[Cu(H2O)6]³⁺ dissolved in water, spin-1 octahedral complex by B3LYP-D4/C-PCM with no outer waters => Cu–OH2 bond length 2.000 Å